Calculated properties

Within scalar-relativistic r²SCAN, an isolated neutral B–Co atom pair (lowest-energy electronic solution found, interaction potential in units of the bare nucleus–nucleus Coulomb energy) (remark: not checked against measurements) is found to have a screening function (0.1 Å apart) of 0.496, a screening function (0.125 Å apart) of 0.433, a screening function (0.15 Å apart) of 0.379, a screening function (0.2 Å apart) of 0.290, a screening function (0.25 Å apart) of 0.222 and a screening function (0.3 Å apart) of 0.174.